RPBE ΔSCF on r²SCAN+rVV10 geometries run on clean (001) face of TiSi2 in the C54 structure, O atom (bonded to Si and Ti of the surface) of reacted O2 (split into 2 × O (on Si and Ti)), 0.64 nm⁻² coverage (remark: its lab check passed, but had no case like this; the thin slab distorts; the surface is metastable, as it has a lower form; other products may be lower) finished: core-level O 1s binding energy (from the Fermi level, calibrated to one measured line) = 530.08 eV
rev-vdW-DF2//r²SCAN+rVV10 run on clean (100) surface of TiN, reaction RuCp2 → C10H9Ru* + H* (by C-H scission, with the H going to the surface's N; RuCp2 = bis(cyclopentadienyl)ruthenium) at a full inhibitor layer of ethanol (bound by EtOH → C2H5O* + ½ H2; 6.7 per nm²), 1.78 nm² surface unit cell (remark: not checked against measurements; from a constrained structure, not a true saddle) finished: transition-state energy (relative to the separated reactants) = 4.02 eV, activation barrier (from the adsorbed state) = 4.43 eV, shift of the transition-state energy by the inhibitor (inhibited less uninhibited surface, each at its best site) = 3.60 eV
r²SCAN ΔSCF on r²SCAN+rVV10 geometries run on Si0.5Ge0.5(100)-(2×1), with one H on each dimer atom, Cl atom (bonded to Si of the surface) of reacted ClF3 (split into Cl (on Si) and 3 × F (on Si)), coverage 0.82 per nm² (remark: not checked against measurements; one random arrangement of the alloy; other products may be lower) finished: core-level Cl 2p3/2 binding-energy shift (relative to Cl bonded to 3 F in gaseous ClF3) = -9.02 eV, initial-state part of the Cl 2p3/2 shift (relative to Cl bonded to 3 F in gaseous ClF3) = -6.36 eV, final-state (screening) part of the Cl 2p3/2 shift (relative to Cl bonded to 3 F in gaseous ClF3) = -2.66 eV
transition-state theory on ωB97M(2)//PBE0-D3(BJ) with Lindemann falloff run on the gas-phase reaction NH2CH2CH2NH2 → CH2CHNH2 + NH3 (remark: the same calculation in ωB97M-V missed its lab check on main-group rates) finished: log10 of the rate constant in s⁻¹ (300 °C, in 100 Pa of N2) = -14.3
DD-r²SCAN run on diamond cubic Si (space group Fd-3m), interstitial Zr, in its lowest form at each charge (remark: the spin is unsure) finished: transition level above valence band (+1/0) = 0.81 eV, pressure coefficient of the transition level's height above the valence band (+1/0) = -17 meV/GPa, pressure coefficient of the transition level's depth below the conduction band (+1/0) = 0 meV/GPa; vs experiment: Si (Fd-3m): defect level below the conduction band = 0.41 eV (single crystal, for Zr, donor, interstitial Zr, DLTS)
scalar-relativistic Hartree-Fock run on an isolated pair of neutral B and Y atoms, lowest electronic state found, head-on collision, by centre-of-mass energy (remark: not checked against measurements) finished: distance of closest approach (at 1 eV) = 1.753 Å, distance of closest approach (at 3 eV) = 1.624 Å, distance of closest approach (at 10 eV) = 1.327 Å, distance of closest approach (at 30 eV) = 1.065 Å, distance of closest approach (at 100 eV) = 0.810 Å, distance of closest approach (at 300 eV) = 0.578 Å
rev-vdW-DF2 with HSE06 band edges run on monoclinic Al3YN4 (space group Cm), Ti atom occupying an Al lattice site, ordered-alloy cell, site 2a, N coordination number 4, mean distance to these N atoms 1.95 Å, with elemental reference states as the atomic chemical potentials (remark: not checked against measurements) finished: formation energy with Fermi level in mid gap = -0.70 eV, most stable charge with Fermi level in mid gap = 1 e
r²SCAN+rVV10 run on free-standing (-111) slab of monoclinic (P21/c) HfO2 with 5 cation layers, 2 O replaced by 2 F apiece on each surface per 44 Å² cell (remark: not checked against measurements) finished: mean bond length of F bound to 1 cation (at the surface) = 1.92 Å, mean Bader charge of F bound to 1 cation (at the surface) = -0.71 e, mean bond length of F bound to 2 cations (at the surface) = 2.15 Å, mean Bader charge of F bound to 2 cations (at the surface) = -0.74 e, mean bond length of F bound to 3 cations (at the surface) = 2.21 Å, mean Bader charge of F bound to 3 cations (at the surface) = -0.78 e
ωB97M-V/C-PCM//B3LYP-D4 with no outer waters and a literature proton hydration energy run on aqueous half-reaction [SnCl4(H2O)2] + 2 e⁻ ⇌ [SnCl4]²⁻ + 2 H2O (remark: the same calculation in ωB97M-V/SMD missed its lab check) finished: standard reduction potential vs SHE = 0.46 V
r²SCAN+rVV10 run on (010) 180° domain wall in orthorhombic Pca21 Hf0.5Zr0.5O2, with the tetragonal pattern reversed and the polar layers shifted by half a cell, cations ordered in planes that alternate along c, at -3% biaxial strain across the polar axis (remark: not checked against measurements) finished: computed band gap (of a single domain, on the supercell's k-mesh) = 4.49 eV, computed band gap (with the walls, on the supercell's k-mesh) = 3.97 eV, valence band edge relative to a single domain's = 0.32 eV, conduction band edge relative to a single domain's = -0.20 eV
r²SCAN+rVV10 run on hydroxylated α-cristobalite SiO2(101) (4.9 OH/nm², single silanols), etch step (*NH)2(*O)SiF + H2O(g) → (*NH)2SiF(OH) + *OH (H2O breaking the Si-O back bond; NH in place of two of the site's O neighbours), 1.63 nm² supercell finished: change in the cell's outward dipole (with the products adsorbed, from the surface before the step) = 0.17 e Å
r2SCAN run on yttrium aluminum garnet (Y3Al5O12), Si atom occupying an Y lattice site finished: distance from the Si atom to its nearest neighbour, O (charge +1) = 1.72 Å, displacement of the Si atom from the lattice site (charge +1) = 0.87 Å, distance from the Si atom to its nearest neighbour, O (charge 0) = 1.73 Å, displacement of the Si atom from the lattice site (charge 0) = 0.80 Å, distance from the Si atom to its nearest neighbour, O (charge -1) = 1.90 Å, displacement of the Si atom from the lattice site (charge -1) = 0.61 Å
rev-vdW-DF2//r²SCAN+rVV10 run on Br-adsorbed Al(111) (θ = 1.2 Br/nm², initially adsorbate-free surface), removal of one surface atom as AlBr(g), surface unit cell of 0.83 nm² (remark: not checked against measurements; an upper bound) finished: removal energy (at the easiest site found, with any ligands taken from the surface) = 2.23 eV
DD-RSH-CAM run on orthorhombic GeAsSe (space group Pnna), interstitial Si (remark: a further charge may be stable; a lower state may be missing; the guest may have taken a host atom's site; this method missed its lab check) finished: lowest stable charge = 0.00 e
r²SCAN+rVV10 with HSE06 band edges run on cubic In4AsP3 (space group P-43m), interstitial B, alloy with an ordered atomic arrangement (remark: a lower state may be missing; a further charge may be stable) finished: lowest stable charge = 0.00 e
LAK on r²SCAN geometries run on amorphous InGaZnO4 (cooled at 270 K/ps), In atom (neighbours O at 2.12, 2.18, 2.20, 2.21 and 2.32 Å; nearest metal Ga at 3.02 Å; 3.52 Å from the defect) at an O vacancy holding one H (charge 0; as H on metal; the missing O was bonded to 2 In and 2 Zn; nearest metals Zn at 1.9 Å, In at 2.0 Å, In at 2.5 Å, Zn at 2.8 Å and In at 3.5 Å) (remark: not checked against measurements; a learned potential made the glass; the isotropic part lacks core polarization; this form is never the stable one in HSE06) finished: isotropic ¹¹⁵In hyperfine coupling = 174 MHz, principal ¹¹⁵In hyperfine value (smallest in size) = 130 MHz, principal ¹¹⁵In hyperfine value (middle in size) = 135 MHz, principal ¹¹⁵In hyperfine value (largest in size) = 256 MHz